According to HSE06 hybrid DFT, monoclinic ThP2O7 (P21) has a calculated energy band gap of 7.3 eV. At the HSE06 hybrid DFT level, MgAs (Pbca) shows a calculated energy band gap of 1.6 eV. At the HSE06 hybrid DFT level, Li2Al2SiAs4 (Pnma) shows a calculated energy band gap of 1.7 eV. According to HSE06 hybrid DFT, tetragonal zircon BiVO4 (I41/amd) has a calculated energy band gap of 3.9 eV.